DFT results

Formula & Case & Method & Remark & Result \\
\hline
a-Si$_3$N$_4$ with an areal density of 4.3 per nm² for NH$_2$ and 4.3 per nm² for NH & reaction N-H* + Ru(tmm)(CO)3 → N-Ru(CO)3(tmm·H)* (Ru(tmm)(CO)3 = tricarbonyl(trimethylenemethane)ruthenium), 1.16 nm² cell & optB88-vdW//r²SCAN+rVV10 & r2SCAN+rVV10 missed its lab check on barriers; its edge-sharing tetrahedra may be unusually reactive; one patch of a glass that a learned potential made; the reference surface relaxed to a lower form; the saddle may be that of another motion; the slab has a lower form & transition-state energy referenced to the reactants at infinite separation 0.13 eV \\
amorphous SiO$_2$ with 4.1 OH/nm² & reaction O-H* + Ru(C6H6)(chd) → O-Ru(C6H6)(chd·H)* (Ru(C6H6)(chd) = (benzene)(1,3-cyclohexadiene)ruthenium) at a full inhibitor layer of (dimethylamino)trimethylsilane (bound by SiMe3(NMe2) + H* → SiC3H9* + C2H7N; 2.8 per nm²), less one molecule per cell,, 1.45 nm² cell & HSE06-D3(BJ)//r²SCAN+rVV10 & not checked against measurements; an unconfirmed saddle; one patch of a glass that a learned potential made; the slab has a lower form & transition-state energy referenced to the reactants at infinite separation 0.81 eV; activation energy E$_a$ referenced to the adsorbed state 1.55 eV; shift of the transition-state energy by the inhibitor, inhibited less uninhibited surface, each at its best site 1.14 eV \\
bare Ru(0001) & reaction Hf(NMe2)4 → C8H23HfN4* + H* (by C-H scission; Hf(NMe2)4 = tetrakis(dimethylamido)hafnium) at a full inhibitor layer of butylphosphonic acid (bound by BuPO3H2 → PC4H10O3* + ½ H2; 5.7 per nm²), 1.57 nm² cell & r²SCAN+rVV10 & not checked against measurements; a surface atom is drawn up, over an unknown barrier; from a constrained structure, not a true saddle; its electronic state is in doubt; the reference layer relaxed to a lower form & transition-state energy referenced to the reactants at infinite separation 8.15 eV; activation energy E$_a$ referenced to the adsorbed state 8.83 eV; shift of the transition-state energy by the inhibitor, inhibited less uninhibited surface, each at its best site 11.73 eV \\
W (110), bare & reaction HfCl4 → HfCl3* + Cl* at a full inhibitor layer of hexanethiol (bound by HexSH → C6H13S* + ½ H2; 6.1 per nm²), less one molecule per cell,, 1.48 nm² cell & optB88-vdW//r²SCAN+rVV10 & not checked against measurements; from a constrained structure, not a true saddle; the inhibitors move aside, over an unknown barrier; the reference layer relaxed to a lower form; the top may be a constrained point on the way into the layer & transition-state energy referenced to the reactants at infinite separation 1.03 eV; shift of the transition-state energy by the inhibitor, inhibited less uninhibited surface, each at its best site 3.48 eV \\
amorphous Al$_2$O$_3$ with 7.2 OH/nm² & reaction O-H* + MoCl5 → O-MoCl4* + HCl at a full inhibitor layer of butyltrihydroxysilane (bound by Si(nBu)(OH)3 + OH* → SiC4H11O3* + H2O; 3.6 per nm²), less one molecule per cell,, 1.11 nm² cell & optB88-vdW//r²SCAN+rVV10 & not checked against measurements; an unconfirmed saddle; one patch of a glass that a learned potential made; the reference layer relaxed to a lower form; the slab has a lower form & transition-state energy referenced to the reactants at infinite separation -1.12 eV; activation energy E$_a$ referenced to the adsorbed state 0.28 eV; shift of the transition-state energy by the inhibitor, inhibited less uninhibited surface, each at its best site 0.10 eV \\
amorphous HfO$_2$ with 6.7 OH/nm² & reaction O-H* + HfCp(NMe2)3 → O-Hf(C5H5)(NMe2)2* + HNMe2 (HfCp(NMe2)3 = (cyclopentadienyl)tris(dimethylamido)hafnium) at a full inhibitor layer of ethanol (bound by EtOH + OH* → C2H5O* + H2O; 5.9 per nm²), 1.19 nm² cell & rev-vdW-DF2//r²SCAN+rVV10 & not checked against measurements; a surface atom is drawn up, over an unknown barrier; an unconfirmed saddle; one patch of a glass that a learned potential made & transition-state energy referenced to the reactants at infinite separation 1.78 eV; activation energy E$_a$ referenced to the adsorbed state 2.48 eV; shift of the transition-state energy by the inhibitor, inhibited less uninhibited surface, each at its best site 3.18 eV \\
Mo (110), bare & reaction [C4H10O3P]* + Mo(CO)6 → [C4H10O3P]Mo(CO)5* + CO at a full inhibitor layer of butylphosphonic acid (bound by BuPO3H2 → PC4H10O3* + ½ H2; 5.9 per nm²), 1.54 nm² cell & rev-vdW-DF2//r²SCAN+rVV10 & not checked against measurements; from a constrained structure, not a true saddle & transition-state energy referenced to the reactants at infinite separation 6.04 eV \\